When an O atom (bonded to 3 In and 1 Ga; 3.96 Å from the defect) at an O vacancy holding two H (charge 0; as two H on metals; the missing O was bonded to 3 In and 1 Zn; nearest metals In at 2.1 Å, In at 2.1 Å, Zn at 2.3 Å, In at 2.5 Å and Zn at 2.9 Å) in amorphous In-Ga-Zn oxide (In:Ga:Zn = 3:1:1) is calculated with HSE06 on r2SCAN geometries (remark: such values missed their lab check; a learned potential made the glass), the ¹⁷O quadrupole coupling C_Q (eQV_zz/h) is 1.85 MHz.
We ran LAK on r2SCAN geometries on an O atom (bonded to 2 Ga and 1 Zn; 2.40 Å from the defect) at an O vacancy with one H 2.7 Å away (charge -1; as H on metal; the missing O was bonded to 1 Ga and 2 Zn; the metals nearest to the vacant site are Ga at 1.4 Å, Zn at 1.8 Å, Ga at 2.9 Å, Zn at 3.4 Å and Ga at 3.7 Å) in InGaZnO₄ in a low-density amorphous state at 5.53 g/cm³ (remark: such values missed their lab check; a learned potential made the glass; metals trap two of the electrons, and in HSE06 such forms are almost never as stable as charge +1) and found that its ¹⁷O quadrupole coupling C_Q (eQV_zz/h) is 3.80 MHz.
We ran HSE06 on r2SCAN geometries on an O atom (neighbours Ga at 1.83 Å (which has 5 O), Ga at 1.90 Å (4 O), Zn at 1.99 Å (4 O); 1.79 Å from the defect) at an O vacancy with one H 3.9 Å away (charge -1; as H on metal; the missing O was bonded to 2 Ga and 2 Zn; the metals nearest to the vacant site are Ga at 1.4 Å, Ga at 1.7 Å, Ga at 2.1 Å, Ga at 3.0 Å and Ga at 3.6 Å) in amorphous Ga-Zn oxide (Ga:Zn = 5:1) (remark: such values missed their lab check; a learned potential made the glass; metals trap two of the electrons) and found that its ¹⁷O quadrupole coupling C_Q (eQV_zz/h) is 4.93 MHz and its quadrupolar asymmetry parameter η_Q is 0.36.
We ran r2SCAN with semicore states on an O atom (bonded to 3 In and 1 Zn at 2.04 to 2.19 Å) in a-In–Ga–Zn–O with cation ratio In:Ga:Zn = 4:1:1 (quenched sample no. 7, free of defects) (remark: such values missed their lab check; a learned potential made the glass) and found that its ¹⁷O quadrupole coupling C_Q (eQV_zz/h) is -2.10 MHz.
We ran r2SCAN on an O atom (bonded to 2 In and 1 Ga; 3.01 Å from the defect) at interstitial H (charge +1; as a hydroxyl; nearest metals Ga at 2.4 Å, In at 2.6 Å, In at 2.7 Å, In at 3.4 Å and In at 3.6 Å) in non-crystalline In-Ga oxide of metal composition In:Ga = 3:1 (remark: such values missed their lab check; a learned potential made the glass) and found that its ¹⁷O quadrupole coupling C_Q (eQV_zz/h) is 6.00 MHz and its quadrupolar asymmetry parameter η_Q is 0.58.
When an O atom (bonded to 4 In; 3.92 Å from the defect) at an O vacancy holding one H (charge +1; as H on metal; the missing O was bonded to 4 In; nearest metals In at 2.0 Å, In at 2.3 Å, In at 2.4 Å, In at 2.8 Å and In at 4.0 Å) in In₂O₃ with an amorphous structure is calculated with LAK on r2SCAN geometries (remark: such values missed their lab check; a learned potential made the glass), the ¹⁷O quadrupole coupling C_Q (eQV_zz/h) is -3.95 MHz.
When an O atom (bonded to 1 In and 4 Zn at 1.93 to 2.33 Å) in non-crystalline In-Zn oxide of metal composition In:Zn = 1:5 (quenched sample no. 3, free of defects) is calculated with r2SCAN with semicore states (remark: such values missed their lab check; a learned potential made the glass), the ¹⁷O quadrupole coupling C_Q (eQV_zz/h) is -1.54 MHz.
We ran HSE06 on r2SCAN geometries on an O atom (bonded to 1 Ga and 2 Zn; 3.78 Å from the defect) at an O vacancy (charge 0; the missing O was bonded to 2 Ga and 1 Zn; nearest metals Ga at 1.5 Å, Ga at 1.6 Å, Zn at 3.3 Å, Ga at 3.3 Å and Ga at 3.5 Å) in amorphous Ga-Zn oxide (Ga:Zn = 2:1) (remark: such values missed their lab check; a learned potential made the glass; the sign means little, as η is near 1) and found that its ¹⁷O quadrupole coupling C_Q (eQV_zz/h) is 4.59 MHz.
We ran r2SCAN on an O atom (bonded to 1 In and 2 Ga; 3.35 Å from the defect) at an O vacancy holding one H (charge +1; as H on metal; the missing O was bonded to 3 Ga; nearest metals Ga at 1.7 Å, Ga at 1.9 Å, Ga at 2.4 Å, Ga at 3.6 Å and Ga at 3.8 Å) in a-In–Ga–Zn–O with cation ratio In:Ga:Zn = 1:4:1 (remark: such values missed their lab check; a learned potential made the glass) and found that its ¹⁷O quadrupole coupling C_Q (eQV_zz/h) is 4.44 MHz and its quadrupolar asymmetry parameter η_Q is 0.50.
When an O atom (bonded to 3 Ga; 2.84 Å from the defect) at interstitial H (charge -1; as H on metal; nearest metals Ga at 1.7 Å, In at 2.2 Å, Ga at 2.8 Å, Zn at 2.9 Å and In at 3.0 Å) in amorphous In-Ga-Zn oxide (In:Ga:Zn = 2:3:1) is calculated with LAK on r2SCAN geometries (remark: such values missed their lab check; a learned potential made the glass; usually not the lowest form at this charge; includes a lasting rearrangement of the glass), the ¹⁷O quadrupole coupling C_Q (eQV_zz/h) is 4.79 MHz.
When an O atom (bonded to 1 In and 2 Ga at 1.83 to 2.09 Å) in non-crystalline In-Ga oxide of metal composition In:Ga = 1:1 (quenched sample no. 8, free of defects) is calculated with r2SCAN with semicore states (remark: such values missed their lab check; a learned potential made the glass), the ¹⁷O quadrupole coupling C_Q (eQV_zz/h) is 5.75 MHz.
We ran r2SCAN with semicore states on an O atom (bonded to 4 In at 2.14 to 2.27 Å) in amorphous In-Ga-Zn oxide (In:Ga:Zn = 3:2:1) (defect-free, quenched sample 5) (remark: such values missed their lab check; a learned potential made the glass) and found that its ¹⁷O quadrupole coupling C_Q (eQV_zz/h) is -1.38 MHz.
When an O atom (bonded to 3 Ga; 3.65 Å from the defect) at an O vacancy holding one H (charge -1; as H on metal; the missing O was bonded to 3 Ga; nearest metals Ga at 1.8 Å, Ga at 1.8 Å, Ga at 2.0 Å, Ga at 3.3 Å and Ga at 3.6 Å) in non-crystalline In-Ga oxide of metal composition In:Ga = 1:5 is calculated with LAK on r2SCAN geometries (remark: such values missed their lab check; a learned potential made the glass; metals trap two of the electrons, and in HSE06 such forms are almost never as stable as charge +1), the ¹⁷O quadrupole coupling C_Q (eQV_zz/h) is 6.37 MHz.
We ran HSE06 on r2SCAN geometries on an O atom (bonded to 3 Ga; 2.62 Å from the defect) at an O vacancy (charge 0; the missing O was bonded to 3 Ga; nearest metals Ga at 1.4 Å, Ga at 1.8 Å, Ga at 2.2 Å, Ga at 2.8 Å and Ga at 3.0 Å) in Ga₂O₃ with an amorphous structure (remark: such values missed their lab check; a learned potential made the glass) and found that its ¹⁷O quadrupole coupling C_Q (eQV_zz/h) is 5.79 MHz.
When an O atom (bonded to 2 Ga and 2 Zn; 2.92 Å from the defect) at an O vacancy holding one H (charge +1; as H on metal; the missing O was bonded to 1 Ga and 2 Zn; nearest metals Ga at 1.7 Å, Zn at 1.9 Å, Zn at 3.3 Å, Zn at 3.3 Å and Ga at 3.3 Å) in non-crystalline Ga-Zn oxide of metal composition Ga:Zn = 1:2 is calculated with LAK on r2SCAN geometries (remark: such values missed their lab check; a learned potential made the glass), the ¹⁷O quadrupole coupling C_Q (eQV_zz/h) is -4.88 MHz.
We ran LAK on r2SCAN geometries on an O atom (bonded to 4 In; 2.83 Å from the defect) at interstitial H (charge -1; as H on metal; nearest metals In at 1.9 Å, In at 2.0 Å, Zn at 2.7 Å, In at 2.9 Å and In at 3.5 Å) in non-crystalline In-Zn oxide of metal composition In:Zn = 5:1 (remark: such values missed their lab check; a learned potential made the glass; usually not the lowest form at this charge; includes a lasting rearrangement of the glass) and found that its ¹⁷O quadrupole coupling C_Q (eQV_zz/h) is 2.99 MHz.
When an O atom (bonded to 2 In and 2 Zn; 2.61 Å from the defect) at interstitial H (charge -1; as H on metal; nearest metals In at 1.8 Å, In at 2.1 Å, In at 2.4 Å, Zn at 3.0 Å and Zn at 3.1 Å) in non-crystalline In-Zn oxide of metal composition In:Zn = 2:1 is calculated with HSE06 on r2SCAN geometries (remark: such values missed their lab check; a learned potential made the glass; usually not the lowest form at this charge), the ¹⁷O quadrupole coupling C_Q (eQV_zz/h) is 2.79 MHz.
When an O atom (bonded to 1 Ga and 2 Zn; 3.04 Å from the defect) at interstitial H (charge +1; as a hydroxyl; nearest metals In at 2.6 Å, Zn at 2.7 Å, In at 2.8 Å, In at 2.8 Å and Ga at 2.9 Å) in a-In–Ga–Zn–O with cation ratio In:Ga:Zn = 5:1:6 is calculated with HSE06 on r2SCAN geometries (remark: such values missed their lab check; a learned potential made the glass), the ¹⁷O quadrupole coupling C_Q (eQV_zz/h) is 3.42 MHz.
We ran LAK on r2SCAN geometries on an O atom (bonded to 2 In and 2 Zn at 1.91 to 2.25 Å) in a-In–Ga–Zn–O with cation ratio In:Ga:Zn = 2:1:3 (quenched sample no. 3, free of defects) (remark: such values missed their lab check; a learned potential made the glass) and found that its ¹⁷O quadrupole coupling C_Q (eQV_zz/h) is -1.60 MHz.
We ran HSE06 on r2SCAN geometries on an O atom (bonded to 3 In; 3.77 Å from the defect) at an O vacancy (charge 0; the missing O was bonded to 3 In and 1 Ga; nearest metals In at 2.0 Å, In at 2.1 Å, In at 2.1 Å, Ga at 2.3 Å and Ga at 4.0 Å) in non-crystalline In-Ga oxide of metal composition In:Ga = 2:1 (remark: such values missed their lab check; a learned potential made the glass; it may ionize in a larger cell) and found that its ¹⁷O quadrupole coupling C_Q (eQV_zz/h) is -5.84 MHz.
When an O atom (bonded to 4 Zn; 2.91 Å from the defect) at interstitial H (charge +1; as a hydroxyl; nearest metals Zn at 2.5 Å, Zn at 2.6 Å, Zn at 2.6 Å, Zn at 2.7 Å and Zn at 2.7 Å) in amorphous Ga-Zn oxide (Ga:Zn = 1:5) is calculated with HSE06 on r2SCAN geometries (remark: such values missed their lab check; a learned potential made the glass; includes a lasting rearrangement of the glass), the ¹⁷O quadrupole coupling C_Q (eQV_zz/h) is -2.64 MHz.
We ran r2SCAN on an O atom (bonded to 1 Ga and 3 Zn; 2.93 Å from the defect) at an O vacancy with one H 3.7 Å away (charge -1; as H on metal; the missing O was bonded to 1 Ga and 3 Zn; the metals nearest to the vacant site are Ga at 1.3 Å, Ga at 1.7 Å, Zn at 2.3 Å, Zn at 3.3 Å and Zn at 3.4 Å) in a-In–Ga–Zn–O with cation ratio In:Ga:Zn = 1:3:6 (remark: such values missed their lab check; a learned potential made the glass; metals trap two of the electrons, and in HSE06 such forms are almost never as stable as charge +1) and found that its ¹⁷O quadrupole coupling C_Q (eQV_zz/h) is -2.56 MHz and its quadrupolar asymmetry parameter η_Q is 0.47.
When an O atom (bonded to 3 Ga; 3.91 Å from the defect) at interstitial H (charge -1; as a hydroxyl; nearest metals Ga at 2.3 Å, Ga at 2.5 Å, In at 2.5 Å, Ga at 2.9 Å and In at 3.0 Å) in non-crystalline In-Ga oxide of metal composition In:Ga = 1:2 is calculated with HSE06 on r2SCAN geometries (remark: such values missed their lab check; a learned potential made the glass; metals trap two of the electrons, and in HSE06 such forms are almost never as stable as charge +1; includes a lasting rearrangement of the glass), the ¹⁷O quadrupole coupling C_Q (eQV_zz/h) is 6.03 MHz.
When an O atom (bonded to 2 In and 2 Zn; 2.83 Å from the defect) at an O vacancy holding one H (charge +1; as H on metal; the missing O was bonded to 1 In and 2 Zn; nearest metals Zn at 1.8 Å, Zn at 1.9 Å, In at 2.4 Å, In at 3.4 Å and Zn at 3.5 Å) in amorphous In-Zn oxide (In:Zn = 1:1) is calculated with LAK on r2SCAN geometries (remark: such values missed their lab check; a learned potential made the glass), the ¹⁷O quadrupole coupling C_Q (eQV_zz/h) is -2.13 MHz.
We ran r2SCAN with semicore states on an O atom (bonded to 1 In and 2 Ga at 1.85 to 2.06 Å) in a-In–Ga–Zn–O with cation ratio In:Ga:Zn = 1:2:1 (quenched sample no. 6, free of defects) (remark: such values missed their lab check; a learned potential made the glass) and found that its ¹⁷O quadrupole coupling C_Q (eQV_zz/h) is 5.86 MHz.
We ran r2SCAN with semicore states on an O atom (bonded to 1 In and 3 Zn at 1.96 to 2.06 Å) in non-crystalline In-Zn oxide of metal composition In:Zn = 1:2 (quenched sample no. 4, free of defects) (remark: such values missed their lab check; a learned potential made the glass; the sign means little, as η is near 1) and found that its ¹⁷O quadrupole coupling C_Q (eQV_zz/h) is -2.20 MHz.
When an O atom (bonded to 3 In and 1 Ga; 2.37 Å from the defect) at an O vacancy holding one H (charge -1; as H on metal; the missing O was bonded to 2 In and 1 Ga; nearest metals Ga at 1.6 Å, In at 1.6 Å, In at 2.8 Å, Ga at 3.2 Å and Zn at 3.5 Å) in a-In–Ga–Zn–O with cation ratio In:Ga:Zn = 2:1:2 is calculated with HSE06 on r2SCAN geometries (remark: such values missed their lab check; a learned potential made the glass; it may ionize in a larger cell; metals trap two of the electrons, and in HSE06 such forms are almost never as stable as charge +1), the ¹⁷O quadrupole coupling C_Q (eQV_zz/h) is -1.29 MHz.